| Compound | Symmetry | System | Functional | Remark | Substitutional energy [eV] |
|---|---|---|---|---|---|
| Rb2CdGe | Cmcm | As substituting for Ge, 1 of 8 replaced | r²SCAN | doubtful | -0.88 |
| HfSn2Se6 | - | Sc substituting for Hf in a sheet, 1 of 4 replaced | HSE06 | doubtful: it includes the strain energy of another functional's geometry | 0.56 |
| Cs2NiBrCl5 | I4mm | Se substituting for Br, 1 of 4 replaced | r²SCAN | doubtful | 1.84 |
| tungsten hemiboride | I4/mcm | Bi substituting for W, 1 of 16 replaced | r²SCAN | - | 5.54 |
| CoPdGe2Si2 | R3m | In substituting for Si (4-fold site), 1 in 8 | r²SCAN | - | 0.12 |
| Ga6PAs5 | Pm | Bi substituting for As (site 3 of 5), 1 in 10 | PBEsol+D3 | doubtful: it includes the strain energy of another functional's geometry | 1.17 |
| V2GaC MAX phase | - | Li substituting for Ga, 1 of 8 replaced | r²SCAN+rVV10 | - | 1.27 |
| pyrite-type SiN2 | - | B substituting for N, 1 of 16 replaced | LDA | doubtful: it includes the strain energy of another functional's geometry | 5.20 |
| Ga5AlP3As3 | P3m1 | Zn substituting for Ga (site 1 of 5), 1 of 15 replaced | PBEsol | - | 0.68 |
| Pb5S2Se2Te | Cm | In substituting for Pb (next to 3 S and 3 Se), 1 in 15 | r²SCAN | - | 0.69 |
| Sc6TeO12 | R-3 | Ga substituting for Sc, 1 of 12 replaced | MACE-MPA-0 (machine-learned potential) | - | 4.71 |
| NbSn3S8 | P3m1 | Br substituting for S (site 3 of 8), 1 in 24 | r²SCAN+SOC | doubtful: it includes the strain energy of another functional's geometry | 0.30 |
| YAu2Si2 | I4/mmm | In substituting for Si, 1 in 10 | LDA | doubtful: it includes the strain energy of another functional's geometry | 0.76 |
| ordered Cd0.8Hg0.2S0.6Se0.4 | Cm | Zn substituting for Cd (next to 4 Se), 1 of 12 replaced | mBEEF | doubtful: it includes the strain energy of another functional's geometry | -0.13 |
| Cu2CrSe4 | P-42m | Ga substituting for Cr, 1 of 4 replaced | PET-OMat-S (machine-learned potential) | doubtful: it includes the strain energy of another functional's geometry | 1.53 |
| Hf3Ni4Ge2Si2 | C2/m | Ga substituting for Si, 1 of 6 replaced | r²SCAN+SOC | doubtful: it includes the strain energy of another functional's geometry | 0.82 |
| SrNiSi3 | I4mm | Al substituting for Si (5-fold site), 1 of 27 replaced | PBEsol | - | 0.41 |
| ordered Mg0.25Cd0.5Hg0.25Te | I-42m | Al substituting for Hg, 1 of 4 replaced | MS0 | doubtful: it includes the strain energy of another functional's geometry | 0.28 |
| LaY2Ni4Zn2 | C2/m | Gd substituting for La, 1 in 4 | PBEsol | - | -0.08 |
| Sr3Ga3Ge2NbO14 | P321 | Co substituting for Ga, 1 of 6 replaced | r²SCAN+rVV10 | - | 2.67 |
| ScTiSi | P4/nmm | vanadium substituting for Ti, 1 of 8 replaced | SevenNet-l3i5 (machine-learned potential) | - | 0.11 |
| GaAl5Sb6 | R3 | Sn substituting for Ga, 1 of 4 replaced | r²SCAN+D3(BJ)-ATM | - | 1.22 |
| Ga3Al2BAs6 | P3m1 | Si substituting for Al (site 1 of 2), 1 in 6 | HSE06 | doubtful: it includes the strain energy of another functional's geometry | 2.12 |
| titanium aluminium carbide 312 MAX phase | - | B substituting for C, 1 of 16 replaced | optB88-vdW | doubtful: it includes the strain energy of another functional's geometry | 1.45 |